crystal  system  functional  remark  log10 of the net rate per site in s⁻¹, ignoring competing reactions (150 °C)  log10 of the net rate per site in s⁻¹, ignoring competing reactions (250 °C)  log10 of the net rate per site in s⁻¹, ignoring competing reactions (350 °C)
bare Mo(110)  reaction Mo(PhEt)2 → C16H19Mo* + H* (by C-H scission; Mo(PhEt)2 = bis(ethylbenzene)molybdenum) at a full inhibitor layer of pyridine (bound by pyridine → C5H4N* + ½ H2; 4.6 per nm²), 1.54 nm² cell, gas at 10 Pa  transition-state theory on r2SCAN+rVV10  not checked against measurements; a structure isn't fully relaxed; assumes that the H is carried off; with estimated vibrations  -13.6  -11.4  -9.9